MgLaGa$_{2}$Al (I$\bar{4}$m2), neutral lanthanum-on-magnesium antisite defect (La$_{Mg}$), cell size N$_{atoms}$ = 25; HSE06; average DOS within approximately ±0.4 eV of the Fermi level 0.404 states/eV per atom
BaMg6Ag2 (P4/mmm), neutral Ag vacancy, 36-atom cell; HSE06; average DOS within approximately ±0.4 eV of the Fermi level 0.446 states/eV per atom